First-principles data

1. monoclinic zirconia, C_O defect: r2SCAN meta-GGA trap level E_t − E_v (+3/-2) 2.20 eV
2. La2Si2O7 (lanthanum disilicate) (C2/m), N_O defect, Wyck. 2c, x/a = 0, y/b = 0, z/c = 0.5: r²SCAN with HSE06 band edges trap level E_t − E_v (+1/0) 1.19 eV, trap depth E_c − E_t (+1/0) 5.03 eV, trap level E_t − E_v (0/-1) 2.38 eV, trap depth E_c − E_t (0/-1) 3.84 eV
3. MgS (R3m), S vacancy, site 3a at 0 0 0.31: r²SCAN with HSE06 band edges trap level E_t − E_v (+2/+1) 2.42 eV, trap depth E_c − E_t (+2/+1) 2.12 eV, trap level E_t − E_v (+1/0) 2.46 eV, trap depth E_c − E_t (+1/0) 2.07 eV, trap level E_t − E_v (0/-1) 4.48 eV, trap depth E_c − E_t (0/-1) 0.05 eV
4. NaZnP (P4/nmm), Mg_Na defect: r²SCAN with HSE06 band edges trap level E_t − E_v (+1/0) 1.75 eV, trap depth E_c − E_t (+1/0) 0.02 eV
5. rhombohedral dysprosium oxyfluoride, C_O defect: r²SCAN with HSE06 band edges (remark: further charges may be stable; 4f levels left out) trap level E_t − E_v (+4/+2) 2.64 eV, trap depth E_c − E_t (+4/+2) 4.02 eV, trap level E_t − E_v (+2/+1) 3.21 eV, trap depth E_c − E_t (+2/+1) 3.45 eV, trap level E_t − E_v (+1/0) 3.23 eV, trap depth E_c − E_t (+1/0) 3.43 eV
6. ordered ZrSe0.5S1.5 (C2/m), Se_i defect: r²SCAN+rVV10 with HSE06 band edges (remark: further charges may be stable) trap level E_t − E_v (0/-2) 1.14 eV, trap depth E_c − E_t (0/-2) 0.20 eV
7. α-alumina (R-3c), F_O–Ca_Al center: r2SCAN meta-GGA trap level E_t − E_v (+2/+1) -0.27 eV, trap level E_t − E_v (+1/0) 0.10 eV, trap level E_t − E_v (0/-2) 6.89 eV
8. 4H-silicon carbide (P63mc), O_i–Ti_Si center: r2SCAN meta-GGA trap level E_t − E_v (+1/0) -0.19 eV, trap level E_t − E_v (0/-2) 2.08 eV